r²SCAN+rVV10 run on hexagonal TaB2(10-11)/hexagonal NiAs(10-11), coincidence cell 4 finished: work of separation per unit area = 2.50 J/m², shortest distance across the interface = 1.96 angstrom, V_CPD = -0.393 eV
r²SCAN+rVV10 run on P-3m1 BaMg2As2(0001) on F-43m CdTe(111)B finished: work of separation per unit area = 0.969 J/m², shortest distance across the interface = 2.77 angstrom, interfacial dipole = -0.722 eV
r²SCAN+rVV10 run on P63/mmc Co(0001) on P-3m1 Li2CeN2(0001) (remark: this method failed a lab check: work of separation) finished: work of separation per unit area = 0.933 J/m²
r²SCAN+rVV10 run on Fm-3m Rh(110) on Pm-3m NdCd(110) finished: work of separation per unit area = 4.12 J/m², shortest distance across the interface = 2.72 angstrom, V_CPD = 0.936 eV
r²SCAN+rVV10 run on Ni(001)/ε-TaN-type TaN(11−20) stack finished: interface separation energy = 3.09 J/m², interfacial work of adhesion (bounded above by 2γ of the metal) = 3.09 J/m², wetting angle = 86.6 degrees, equilibrium interface separation d_eq = 1.77 angstrom
r²SCAN+rVV10 run on TiN(001)/SrO(110) stack (remark: this method failed a lab check: a work of adhesion's change between two substrates) finished: interface separation energy = 1.30 J/m², interfacial work of adhesion (bounded above by 2γ of the metal) = 1.30 J/m², wetting angle = 106 degrees
r²SCAN+rVV10 run on monoclinic ZrO2(110)/TiO2(100) (P42/mnm) finished: work of separation per unit area = 1.13 J/m², shortest distance across the interface = 1.84 angstrom, interfacial dipole = -1.31 eV
r²SCAN+rVV10 run on fcc Al(100)/monoclinic YTaO4(010), coincidence cell 3 (remark: this method failed a lab check: work of separation) finished: work of separation per unit area = 0.591 J/m²